First-principles data

YOF (yttrium oxyfluoride) (P21/c)
functional: DFT (r2SCAN)
mean distance from the Y site to its 7 nearest neighbours: 2.295 Å